DFT results

ScZrSi (P4/nmm)
functional: r2SCAN meta-GGA
lattice constant a: 4.060 Å
lattice parameter c: 7.463 Å